Relaxed structures from a DFT study of C2H4 adsorbed on GaN(0001), with NH2 on three in four of the top Ga atoms and NH3 on the rest

They can include metastable forms and reference structures, such as a clean host or a free molecule. Learned potentials proposed many of the starting structures, and made any amorphous part.

A slab (C2Ga48H40N60), relaxed in r2SCAN+rVV10 with the first 57 atoms held:
150
Lattice="11.0056 0 0 -5.5028 9.5311 0 0 0 33" pbc="T T F"
H 1.828 0.011 5
H -0.904 1.588 5
H 1.828 3.165 5
H 7.331 3.188 5
H 4.598 4.766 5
H 7.33 6.342 5
H 1.827 6.365 5
H -0.904 7.942 5
H 1.828 9.52 5
N 7.339 0.003 6.02
N 4.586 1.588 5.954
N 10.085 1.588 6.02
N 1.836 3.18 6.02
N 7.339 3.174 6.02
N -0.917 4.766 5.954
N 4.582 4.766 6.02
N -3.667 6.357 6.02
N 1.836 6.351 6.02
N -0.921 7.942 6.02
N 4.586 7.943 5.954
N -3.667 9.528 6.02
Ga 3.708 0.068 6.603
Ga 0.917 1.588 6.64
Ga 6.341 1.589 6.604
Ga 3.708 3.109 6.603
Ga -1.795 3.245 6.604
Ga 0.839 4.766 6.603
Ga 6.42 4.766 6.64
Ga -1.795 6.286 6.603
Ga 3.708 6.422 6.603
Ga 0.917 7.943 6.64
Ga 6.342 7.943 6.603
Ga 3.708 9.463 6.604
N 3.668 0 8.56
N 9.171 0 8.56
N 0.917 1.589 8.56
N 6.42 1.589 8.56
N -1.834 3.177 8.56
N 3.668 3.177 8.56
N 0.917 4.766 8.56
N 6.42 4.766 8.56
N -1.834 6.354 8.56
N 3.668 6.354 8.56
N -4.586 7.943 8.56
N 0.917 7.943 8.56
Ga 1.834 0 9.198
Ga 7.337 0 9.198
Ga -0.917 1.589 9.198
Ga 4.586 1.589 9.198
Ga 1.834 3.177 9.198
Ga 7.337 3.177 9.198
Ga -0.917 4.766 9.198
Ga 4.586 4.766 9.198
Ga -3.668 6.354 9.198
Ga 1.834 6.354 9.198
Ga -0.917 7.943 9.198
Ga 4.586 7.943 9.198
N 1.836 0.004 11.144
N -0.912 1.586 11.138
N 4.587 1.587 11.146
N 1.83 3.172 11.136
N 7.337 3.183 11.137
N -0.919 4.766 11.146
N 4.592 4.765 11.136
N 1.832 6.36 11.136
N 7.334 6.354 11.144
N -0.915 7.94 11.144
N 4.587 7.944 11.146
N 1.83 9.529 11.137
Ga 9.165 0.005 11.782
Ga 0.917 1.588 11.804
Ga 6.427 1.593 11.782
Ga 3.665 3.182 11.777
Ga 9.171 3.169 11.782
Ga 0.923 4.767 11.777
Ga 6.421 4.766 11.803
Ga 3.667 6.349 11.777
Ga -1.84 6.356 11.79
Ga -4.581 7.947 11.791
Ga 0.917 7.944 11.803
Ga -1.833 9.526 11.79
N 9.157 0.005 13.724
N 0.918 1.587 13.743
N 6.432 1.599 13.724
N 3.662 3.184 13.715
N 9.175 3.162 13.724
N 0.927 4.768 13.715
N 6.422 4.766 13.742
N 3.666 6.345 13.715
N -1.845 6.35 13.743
N 0.917 7.944 13.742
N -4.583 7.955 13.744
N -1.825 9.524 13.743
Ga 4.592 1.601 14.284
Ga -0.909 4.755 14.284
Ga 4.573 7.942 14.284
Ga 1.846 0.014 14.406
Ga 7.324 0.002 14.399
Ga 10.094 1.576 14.399
Ga 1.831 3.18 14.393
Ga 7.346 3.188 14.399
Ga 4.586 4.762 14.393
Ga 1.839 6.356 14.393
Ga 7.319 6.356 14.404
Ga -0.91 7.926 14.402
N 7.187 0.069 16.314
N 1.975 0.172 16.307
N 10.104 1.424 16.314
N 4.638 1.688 16.277
N 1.732 3.2 16.306
N 7.471 3.274 16.315
N -0.857 4.673 16.277
N 4.617 4.666 16.306
N 1.905 6.431 16.306
N 7.119 6.388 16.304
N -0.836 7.736 16.302
N 4.475 7.938 16.277
H 4.679 2.691 16.542
H -0.008 4.135 16.542
H 3.586 7.471 16.542
H 5.479 1.176 16.591
H 3.779 1.268 16.642
H 1.844 2.222 16.587
H -1.721 4.201 16.591
H 5.408 5.251 16.587
H -0.79 5.627 16.64
H 1.003 6.825 16.587
H 5.269 7.403 16.64
H 4.498 8.922 16.591
H 8.048 0.449 16.701
H -0.071 1.887 16.675
H 9.345 1.979 16.701
H 7.373 2.338 16.7
H 2.556 3.647 16.698
H 6.654 3.758 16.676
H 3.817 5.157 16.697
H 1.879 5.494 16.698
H -3.62 7.265 16.734
H -1.729 7.521 16.728
H 1.67 8.649 16.675
H -2.899 9.038 16.737
H 1.093 0.121 16.805
H 7.6 5.648 16.803
H -0.444 8.527 16.802
H -2.027 6.47 19.288
H -4.279 7.467 19.301
C -2.175 7.54 19.39
C -3.387 8.078 19.398
H -1.28 8.144 19.487
H -3.535 9.146 19.502

A slab (C2Ga48H40N60), relaxed in r2SCAN+rVV10 with the first 57 atoms held:
150
Lattice="11.0056 0 0 -5.5028 9.5311 0 0 0 33" pbc="T T F"
H 1.828 0.011 5
H -0.904 1.588 5
H 1.828 3.165 5
H 7.331 3.188 5
H 4.598 4.766 5
H 7.33 6.342 5
H 1.827 6.365 5
H -0.904 7.942 5
H 1.828 9.52 5
N 7.339 0.003 6.02
N 4.586 1.588 5.954
N 10.085 1.588 6.02
N 1.836 3.18 6.02
N 7.339 3.174 6.02
N -0.917 4.766 5.954
N 4.582 4.766 6.02
N -3.667 6.357 6.02
N 1.836 6.351 6.02
N -0.921 7.942 6.02
N 4.586 7.943 5.954
N -3.667 9.528 6.02
Ga 3.708 0.068 6.603
Ga 0.917 1.588 6.64
Ga 6.341 1.589 6.604
Ga 3.708 3.109 6.603
Ga -1.795 3.245 6.604
Ga 0.839 4.766 6.603
Ga 6.42 4.766 6.64
Ga -1.795 6.286 6.603
Ga 3.708 6.422 6.603
Ga 0.917 7.943 6.64
Ga 6.342 7.943 6.603
Ga 3.708 9.463 6.604
N 3.668 0 8.56
N 9.171 0 8.56
N 0.917 1.589 8.56
N 6.42 1.589 8.56
N -1.834 3.177 8.56
N 3.668 3.177 8.56
N 0.917 4.766 8.56
N 6.42 4.766 8.56
N -1.834 6.354 8.56
N 3.668 6.354 8.56
N -4.586 7.943 8.56
N 0.917 7.943 8.56
Ga 1.834 0 9.198
Ga 7.337 0 9.198
Ga -0.917 1.589 9.198
Ga 4.586 1.589 9.198
Ga 1.834 3.177 9.198
Ga 7.337 3.177 9.198
Ga -0.917 4.766 9.198
Ga 4.586 4.766 9.198
Ga -3.668 6.354 9.198
Ga 1.834 6.354 9.198
Ga -0.917 7.943 9.198
Ga 4.586 7.943 9.198
N 1.835 0.004 11.144
N -0.912 1.586 11.138
N 4.586 1.587 11.146
N 1.83 3.173 11.136
N 7.337 3.183 11.138
N -0.919 4.767 11.146
N 4.592 4.765 11.136
N 1.832 6.36 11.136
N 7.333 6.354 11.144
N -0.915 7.94 11.144
N 4.587 7.944 11.146
N 1.829 9.529 11.138
Ga 9.164 0.005 11.782
Ga 0.916 1.588 11.803
Ga 6.427 1.593 11.782
Ga 3.664 3.182 11.777
Ga 9.171 3.17 11.782
Ga 0.923 4.767 11.777
Ga 6.421 4.766 11.803
Ga 3.667 6.349 11.777
Ga -1.84 6.356 11.791
Ga -4.581 7.947 11.79
Ga 0.917 7.944 11.803
Ga -1.833 9.526 11.79
N 9.156 0.006 13.724
N 0.917 1.587 13.742
N 6.432 1.6 13.724
N 3.661 3.185 13.715
N 9.174 3.163 13.724
N 0.926 4.769 13.716
N 6.421 4.767 13.742
N 3.666 6.345 13.715
N -1.846 6.351 13.744
N 0.916 7.944 13.742
N -4.584 7.955 13.743
N -1.825 9.524 13.743
Ga 4.591 1.601 14.284
Ga -0.91 4.756 14.285
Ga 4.572 7.942 14.284
Ga 1.845 0.015 14.404
Ga 7.323 0.003 14.399
Ga 10.094 1.576 14.399
Ga 1.83 3.18 14.393
Ga 7.345 3.189 14.399
Ga 4.585 4.762 14.393
Ga 1.838 6.356 14.393
Ga 7.318 6.358 14.404
Ga -0.91 7.927 14.404
N 7.187 0.07 16.314
N 1.976 0.171 16.304
N 10.105 1.424 16.315
N 4.636 1.688 16.277
N 1.732 3.2 16.307
N 7.469 3.273 16.315
N -0.859 4.671 16.279
N 4.616 4.666 16.306
N 1.903 6.432 16.306
N 7.115 6.386 16.305
N -0.839 7.737 16.305
N 4.475 7.937 16.277
H 4.677 2.691 16.542
H -0.011 4.133 16.544
H 3.585 7.472 16.542
H 5.477 1.177 16.591
H 3.776 1.267 16.64
H 1.843 2.223 16.588
H -1.723 4.199 16.592
H 5.406 5.252 16.587
H -0.793 5.625 16.645
H 1 6.826 16.585
H 5.268 7.402 16.64
H 4.498 8.921 16.591
H 8.049 0.447 16.701
H -0.071 1.888 16.676
H 9.345 1.977 16.702
H 7.373 2.337 16.7
H 2.556 3.648 16.698
H 6.65 3.756 16.675
H 3.816 5.155 16.697
H 1.877 5.495 16.698
H -3.623 7.26 16.741
H -1.73 7.515 16.73
H 1.666 8.651 16.676
H -2.897 9.032 16.728
H 1.095 0.119 16.804
H 7.597 5.642 16.798
H -0.451 8.527 16.809
H -2.95 6.296 19.334
C -2.419 7.239 19.394
H -1.336 7.19 19.42
H -4.147 8.446 19.411
C -3.064 8.397 19.435
H -2.537 9.342 19.499

A slab (C2Ga48H40N60), relaxed in r2SCAN+rVV10 with the first 57 atoms held:
150
Lattice="11.0056 0 0 -5.5028 9.5311 0 0 0 33" pbc="T T F"
H 1.828 0.011 5
H -0.904 1.588 5
H 1.828 3.165 5
H 7.331 3.188 5
H 4.598 4.766 5
H 7.33 6.342 5
H 1.827 6.365 5
H -0.904 7.942 5
H 1.828 9.52 5
N 7.339 0.003 6.02
N 4.586 1.588 5.954
N 10.085 1.588 6.02
N 1.836 3.18 6.02
N 7.339 3.174 6.02
N -0.917 4.766 5.954
N 4.582 4.766 6.02
N -3.667 6.357 6.02
N 1.836 6.351 6.02
N -0.921 7.942 6.02
N 4.586 7.943 5.954
N -3.667 9.528 6.02
Ga 3.708 0.068 6.603
Ga 0.917 1.588 6.64
Ga 6.341 1.589 6.604
Ga 3.708 3.109 6.603
Ga -1.795 3.245 6.604
Ga 0.839 4.766 6.603
Ga 6.42 4.766 6.64
Ga -1.795 6.286 6.603
Ga 3.708 6.422 6.603
Ga 0.917 7.943 6.64
Ga 6.342 7.943 6.603
Ga 3.708 9.463 6.604
N 3.668 0 8.56
N 9.171 0 8.56
N 0.917 1.589 8.56
N 6.42 1.589 8.56
N -1.834 3.177 8.56
N 3.668 3.177 8.56
N 0.917 4.766 8.56
N 6.42 4.766 8.56
N -1.834 6.354 8.56
N 3.668 6.354 8.56
N -4.586 7.943 8.56
N 0.917 7.943 8.56
Ga 1.834 0 9.198
Ga 7.337 0 9.198
Ga -0.917 1.589 9.198
Ga 4.586 1.589 9.198
Ga 1.834 3.177 9.198
Ga 7.337 3.177 9.198
Ga -0.917 4.766 9.198
Ga 4.586 4.766 9.198
Ga -3.668 6.354 9.198
Ga 1.834 6.354 9.198
Ga -0.917 7.943 9.198
Ga 4.586 7.943 9.198
N 1.836 0.003 11.144
N -0.912 1.585 11.137
N 4.586 1.587 11.146
N 1.83 3.172 11.136
N 7.337 3.183 11.137
N -0.919 4.766 11.146
N 4.592 4.765 11.136
N 1.832 6.36 11.136
N 7.334 6.354 11.144
N -0.915 7.94 11.144
N 4.587 7.944 11.146
N 1.829 9.528 11.138
Ga 9.164 0.004 11.782
Ga 0.917 1.587 11.803
Ga 6.427 1.592 11.782
Ga 3.664 3.182 11.777
Ga 9.171 3.168 11.781
Ga 0.923 4.767 11.776
Ga 6.421 4.765 11.803
Ga 3.666 6.348 11.777
Ga -1.84 6.356 11.791
Ga -4.582 7.947 11.791
Ga 0.916 7.944 11.804
Ga -1.833 9.526 11.791
N 9.155 0.004 13.723
N 0.917 1.586 13.743
N 6.432 1.599 13.724
N 3.662 3.185 13.715
N 9.175 3.161 13.722
N 0.927 4.767 13.714
N 6.421 4.766 13.742
N 3.665 6.344 13.715
N -1.845 6.35 13.745
N 0.914 7.944 13.744
N -4.585 7.955 13.744
N -1.826 9.524 13.744
Ga 4.592 1.602 14.285
Ga -0.908 4.754 14.282
Ga 4.571 7.941 14.284
Ga 1.844 0.015 14.404
Ga 7.322 0.002 14.399
Ga 10.093 1.574 14.398
Ga 1.831 3.179 14.392
Ga 7.346 3.188 14.399
Ga 4.585 4.762 14.393
Ga 1.837 6.355 14.393
Ga 7.318 6.356 14.403
Ga -0.912 7.927 14.408
N 7.184 0.073 16.314
N 1.993 0.162 16.307
N 10.104 1.413 16.313
N 4.643 1.696 16.276
N 1.734 3.196 16.306
N 7.481 3.267 16.315
N -0.855 4.65 16.271
N 4.619 4.668 16.306
N 1.899 6.428 16.307
N 7.115 6.404 16.303
N -0.842 7.739 16.308
N 4.466 7.937 16.276
H 4.689 2.701 16.538
H -0.005 4.11 16.529
H 3.574 7.474 16.539
H 5.482 1.181 16.589
H 3.783 1.282 16.647
H 1.844 2.218 16.586
H -1.718 4.173 16.579
H 5.412 5.25 16.586
H 0.995 6.823 16.582
H 5.254 7.398 16.645
H 4.493 8.921 16.589
H 8.048 0.442 16.702
H -0.066 1.862 16.679
H 9.349 1.972 16.702
H 7.355 2.332 16.697
H 2.558 3.643 16.698
H 6.683 3.779 16.682
H 3.821 5.159 16.699
H 1.873 5.49 16.696
H -0.792 5.592 16.661
H -3.646 7.306 16.694
H -1.711 7.454 16.741
H 1.649 8.655 16.678
H -2.843 9.035 16.693
H 1.128 0.078 16.829
H 7.634 5.704 16.822
H -0.472 8.526 16.828
H -2.593 4.519 18.988
H -0.469 5.771 19.16
C -2.559 5.545 19.342
C -1.42 6.217 19.43
H 7.498 5.992 19.616
H -1.388 7.242 19.783

A slab (C2Ga48H40N60), relaxed in r2SCAN+rVV10 with the first 57 atoms held:
150
Lattice="11.0056 0 0 -5.5028 9.5311 0 0 0 33" pbc="T T F"
H 1.828 0.011 5
H -0.904 1.588 5
H 1.828 3.165 5
H 7.331 3.188 5
H 4.598 4.766 5
H 7.33 6.342 5
H 1.827 6.365 5
H -0.904 7.942 5
H 1.828 9.52 5
N 7.339 0.003 6.02
N 4.586 1.588 5.954
N 10.085 1.588 6.02
N 1.836 3.18 6.02
N 7.339 3.174 6.02
N -0.917 4.766 5.954
N 4.582 4.766 6.02
N -3.667 6.357 6.02
N 1.836 6.351 6.02
N -0.921 7.942 6.02
N 4.586 7.943 5.954
N -3.667 9.528 6.02
Ga 3.708 0.068 6.603
Ga 0.917 1.588 6.64
Ga 6.341 1.589 6.604
Ga 3.708 3.109 6.603
Ga -1.795 3.245 6.604
Ga 0.839 4.766 6.603
Ga 6.42 4.766 6.64
Ga -1.795 6.286 6.603
Ga 3.708 6.422 6.603
Ga 0.917 7.943 6.64
Ga 6.342 7.943 6.603
Ga 3.708 9.463 6.604
N 3.668 0 8.56
N 9.171 0 8.56
N 0.917 1.589 8.56
N 6.42 1.589 8.56
N -1.834 3.177 8.56
N 3.668 3.177 8.56
N 0.917 4.766 8.56
N 6.42 4.766 8.56
N -1.834 6.354 8.56
N 3.668 6.354 8.56
N -4.586 7.943 8.56
N 0.917 7.943 8.56
Ga 1.834 0 9.198
Ga 7.337 0 9.198
Ga -0.917 1.589 9.198
Ga 4.586 1.589 9.198
Ga 1.834 3.177 9.198
Ga 7.337 3.177 9.198
Ga -0.917 4.766 9.198
Ga 4.586 4.766 9.198
Ga -3.668 6.354 9.198
Ga 1.834 6.354 9.198
Ga -0.917 7.943 9.198
Ga 4.586 7.943 9.198
N 1.836 0.004 11.144
N -0.912 1.586 11.138
N 4.586 1.587 11.146
N 1.83 3.172 11.136
N 7.337 3.183 11.138
N -0.919 4.766 11.146
N 4.592 4.765 11.136
N 1.832 6.36 11.136
N 7.334 6.354 11.144
N -0.915 7.94 11.144
N 4.587 7.944 11.146
N 1.829 9.528 11.138
Ga 9.165 0.005 11.782
Ga 0.917 1.588 11.804
Ga 6.427 1.593 11.782
Ga 3.664 3.182 11.777
Ga 9.171 3.169 11.782
Ga 0.923 4.767 11.777
Ga 6.421 4.766 11.803
Ga 3.667 6.348 11.777
Ga -1.84 6.356 11.791
Ga -4.581 7.947 11.79
Ga 0.917 7.944 11.804
Ga -1.833 9.526 11.79
N 9.157 0.005 13.723
N 0.917 1.587 13.743
N 6.432 1.599 13.724
N 3.662 3.184 13.715
N 9.175 3.162 13.725
N 0.927 4.768 13.716
N 6.421 4.766 13.742
N 3.666 6.345 13.715
N -1.846 6.351 13.744
N 0.916 7.944 13.743
N -4.583 7.955 13.743
N -1.825 9.524 13.743
Ga 4.591 1.601 14.284
Ga -0.91 4.755 14.285
Ga 4.572 7.942 14.284
Ga 1.845 0.014 14.404
Ga 7.323 0.002 14.399
Ga 10.094 1.576 14.399
Ga 1.831 3.18 14.393
Ga 7.346 3.188 14.399
Ga 4.585 4.761 14.393
Ga 1.838 6.356 14.393
Ga 7.318 6.357 14.403
Ga -0.911 7.926 14.405
N 7.189 0.069 16.314
N 1.982 0.168 16.306
N 10.106 1.421 16.315
N 4.638 1.688 16.277
N 1.732 3.198 16.307
N 7.471 3.273 16.315
N -0.857 4.67 16.279
N 4.617 4.665 16.306
N 1.906 6.43 16.307
N 7.115 6.386 16.303
N -0.834 7.739 16.305
N 4.476 7.937 16.277
H 4.678 2.692 16.541
H -0.009 4.131 16.543
H 3.587 7.471 16.543
H 5.479 1.177 16.591
H 3.779 1.267 16.641
H 1.843 2.22 16.587
H -1.721 4.199 16.593
H 5.407 5.251 16.587
H -0.79 5.623 16.646
H 1.004 6.825 16.586
H 5.271 7.401 16.638
H 4.5 8.921 16.59
H 8.051 0.448 16.699
H -0.068 1.881 16.676
H 9.348 1.977 16.704
H 7.374 2.336 16.7
H 2.557 3.645 16.698
H 6.651 3.755 16.675
H 3.817 5.155 16.697
H 1.879 5.492 16.697
H -3.614 7.258 16.735
H -1.717 7.512 16.745
H 1.671 8.65 16.676
H -2.883 9.028 16.718
H 1.104 0.105 16.811
H 7.597 5.642 16.796
H -0.437 8.525 16.808
H -4.043 8.275 19.35
H -2.872 6.111 19.366
C -2.33 7.049 19.404
C -2.961 8.215 19.395
H -2.424 9.156 19.437
H -1.248 6.987 19.452
